monoclinic ZrO2 (P21/c), Cl on O's site next to interstitial H, charge -1, spin 1/2, on the O site with 3 Zr at a mean 2.09 Å, about C1 symmetry, nucleus: Zr with 7 O at 2.05 to 2.28 Å, 3.17 Å from the atom with the most spin / HSE06 (remark: hardly checked against measurements for such a metal; much of the isotropic part may be the PAW potential's error; the isotropic part is numerically unsure by about 3 MHz; the orbital term is left out, and may be large; the isotropic part lacks core polarization) / A(⁹¹Zr) principal value (smallest in magnitude) 12.5 MHz / zirconium-91 principal hyperfine coupling (intermediate in magnitude) 23.2 MHz / largest-magnitude principal value of the ⁹¹Zr hyperfine tensor 28.2 MHz